ScFeSi in Pnma; DFT (r2SCAN); N(E) within ~0.4 eV of EF: 0.948 states/eV per atom